Calculated properties

Sc2Au3In2 [R-3m], on the lattice of Sc2Rh3In2
functional: DFT-r2SCAN
⟨d$_{NN}$⟩: 2.701 Å
mean first-shell distance at the Au site: 2.888 Å

AuSn$_{2}$ [R$\bar{3}$m, no. 166], +2.25% shear, axes [11$\bar{2}$0] and [0001]
functional: DFT-r2SCAN
⟨d$_{NN}$⟩: 2.886 Å
distance from tin to the closest atom in its first coordination shell: 2.886 Å
d$_{max}$ from Sn to its first coordination shell: 3.464 Å

InWN$_{3}$ [R3c, no. 161], lattice parameters set to YWN$_{3}$ values
functional: DFT-r2SCAN
⟨d$_{NN}$⟩: 1.943 Å
average In-site bond length (6 nearest neighbors): 2.323 Å

ScGaAl2N4 [P-42m], +1.5% biaxial strain in the (001) plane, other dimensions held
functional: DFT-r2SCAN
⟨d$_{NN}$⟩: 1.958 Å
distance from gallium to the closest atom in its first coordination shell: 1.999 Å
d$_{max}$ from Ga to its first coordination shell: 1.999 Å

RaNiBr$_{6}$ [R$\bar{3}$m, no. 166], lattice parameters set to RaPdBr$_{6}$ values
functional: DFT-r2SCAN
⟨d$_{NN}$⟩: 2.547 Å
average Ni-site bond length (6 nearest neighbors): 2.420 Å

CaRu2SiGe [I4mm], on the lattice of CaCo2SiGe
functional: DFT-r2SCAN
⟨d$_{NN}$⟩: 2.454 Å
average Ru-site bond length (4 nearest neighbors): 2.346 Å

Rb$_{2}$OsO$_{2}$F$_{4}$ [C2/m, no. 12], +2.25% shear, axes [010] and [100]
functional: DFT-r2SCAN
⟨d$_{NN}$⟩: 2.112 Å
distance from rubidium to the closest atom in its first coordination shell: 2.932 Å
d$_{max}$ from Rb to its first coordination shell: 3.275 Å

GaIrLa2Sb [#123], on the lattice of La2CoGaSb
functional: DFT-r2SCAN
⟨d$_{NN}$⟩: 2.673 Å
average Ir-site bond length (2 nearest neighbors): 2.293 Å

Ag2HgGeTe4 [I-4], +1.5% biaxial strain in the (001) plane, other dimensions held
functional: DFT-r2SCAN
⟨d$_{NN}$⟩: 2.717 Å
distance from germanium to the closest atom in its first coordination shell: 2.644 Å
d$_{max}$ from Ge to its first coordination shell: 2.644 Å

TiTaNbC$_{3}$ [P4mm, no. 99], lattice parameters set to VTaNbC$_{3}$ values
functional: DFT-r2SCAN
⟨d$_{NN}$⟩: 2.151 Å
average Ti-site bond length (6 nearest neighbors): 2.177 Å

MgLa$_{3}$N [Pm$\bar{3}$m, no. 221], lattice parameters set to MgY$_{3}$N values
functional: DFT-r2SCAN
⟨d$_{NN}$⟩: 2.642 Å
average La-site bond length (2 nearest neighbors): 2.440 Å

Au$_{2}$SnGeTe$_{4}$ [Fmm2, no. 42], lattice parameters set to Ag$_{2}$SnGeTe$_{4}$ values
functional: DFT-r2SCAN
⟨d$_{NN}$⟩: 2.714 Å
average Au-site bond length (4 nearest neighbors): 2.797 Å